[evGW@r²SCAN] LiBa₂CuSb₂ (P6̄m2, hexagonal): computed band gap = 0.88 eV
[HSEsol] V₄SnC₂Se (P6̄m2, hexagonal): computed band gap = 0.00 eV
[N12-SX] LiICl₂ (P6₃/mmc, hexagonal): computed band gap = 2.15 eV
[AM05] Mg2SSe (I-42d): computed band gap = 2.97 eV